DFT results

## monoclinic Ca2ScWO6(010) (P21/c, No. 14), O-terminated, with O and Ca beneath
r²SCAN+U results
atom-projected moment m of the W atoms closest to the surface: 0.31 Bohr magnetons

## tetragonal Sr2Cu3O4Br2(103) (I4/mmm, No. 139), terminated by a half-occupied layer of Cu, with O2Br beneath
r²SCAN results
atom-projected moment m of the Cu atoms closest to the surface: 0.06 Bohr magnetons